{"compound": "reaction [WO(C₂O₄)(OH)₂(H₂O)] + C₂H₂O₄ ⇌ [WO₂(C₂HO₄)(C₂H₂O₄)(OH)(H₂O)] in aqueous solution", "system": "ligand, in any protonation state: oxalate", "method": "r2SCAN-D4/SMD//B3LYP-D4 with no outer waters", "remark": "not checked against measurements, and ωB97M-V/SMD's mean absolute error on binding constants is 8.1 log units", "log10 of the equilibrium constant at 25 °C": -6.8}
{"compound": "the aqueous equilibrium [VO2(OH)2]⁻ + C4H6O6 ⇌ [VO2(C4H4O6)(H2O)]⁻ + H2O", "system": "ligand, in any protonation state: L-tartrate", "method": "PBE0-D3(BJ)/SMD//B3LYP-D4 with 12 explicit outer waters", "remark": "not checked against measurements, and ωB97M-V/SMD's mean absolute error on binding constants is 1.8 log units", "log10 of the equilibrium constant at 25 °C": 3.3}
{"compound": "reaction [Zr(OH)₂(H₂O)₆]²⁺ + NH₃ ⇌ [Zr(NH₃)(OH)₂(H₂O)₅]²⁺ + H₂O in aqueous solution", "method": "r2SCAN-D4/SMD//B3LYP-D4 with no outer waters", "remark": "not checked against measurements, and ωB97M-V/SMD's mean absolute error on binding constants is 8.1 log units", "log10 of the equilibrium constant at 25 °C": 2.8}
{"compound": "aqueous ligand substitution [NbOF₂(OH)₂(H₂O)]⁻ + HF → [NbOF₃(OH)(H₂O)]⁻ + H₂O", "method": "PBE0-D3(BJ)/SMD//B3LYP-D4 with 12 explicit outer waters", "remark": "not checked against measurements, and ωB97M-V/SMD's mean absolute error on binding constants is 1.8 log units", "log10 of the equilibrium constant at 25 °C": 3.9}
{"compound": "complexation reaction [Sn(OH)₄(H₂O)₂] + HF ⇌ [SnF(OH)₃(H₂O)₂] + H₂O in aqueous medium", "method": "ωB97M-V/SMD//B3LYP-D4 with no outer waters", "remark": "not checked against measurements, and ωB97M-V/SMD's mean absolute error on binding constants is 8.1 log units", "log10 of the equilibrium constant at 25 °C": 8.4, "standard Gibbs energy of reaction at 25 °C [kJ/mol]": -48.2}
{"compound": "reaction [MoOCl₂(H₂O)₃] + Cl⁻ + H⁺ ⇌ [MoCl₃(OH)(H₂O)₂] + H₂O in aqueous solution", "method": "r2SCAN-D4/SMD//B3LYP-D4 with 12 explicit outer waters", "remark": "not checked against measurements, and ωB97M-V/SMD's mean absolute error on binding constants is 1.8 log units", "log10 of the equilibrium constant at 25 °C": 2.1}
{"compound": "binding of neutral C₃H₄O₄ to [Sn(OH)₄(H₂O)₂] in water yielding [Sn(C₃H₂O₄)(OH)₂(H₂O)₂] and 2 H₂O", "system": "ligand, in any protonation state: malonate", "method": "r2SCAN-D4/SMD//B3LYP-D4 with no outer waters", "remark": "not checked against measurements, and ωB97M-V/SMD's mean absolute error on binding constants is 8.1 log units", "log10 of the equilibrium constant at 25 °C": 6.0}
{"compound": "the aqueous equilibrium [Hf(OH)4(H2O)2] + NCS⁻ + H⁺ ⇌ [Hf(NCS)(OH)3(H2O)2] + H2O", "system": "ligand, in any protonation state: thiocyanate", "method": "PBE0-D3(BJ)/SMD//B3LYP-D4 with 12 explicit outer waters", "remark": "not checked against measurements, and ωB97M-V/SMD's mean absolute error on binding constants is 1.8 log units", "log10 of the equilibrium constant at 25 °C": 6.7}